formula & symmetry & theory & remark & total magnetic moment per atom [μB per atom] \\
\hline
PdAl$_5$F$_{18}$ & P-1 & DFT (r2SCAN) & the magnetic order is undecided & 0.0 \\